First-principles data

CaZn4S4Se (R3m) by PBEsol → ΔE<sub>f</sub> -0.95 eV per atom
zinc cadmium mercury oxide (ZnCdHgO<sub>3</sub>) (P1) by PBEsol → ΔE<sub>f</sub> -0.89 eV per atom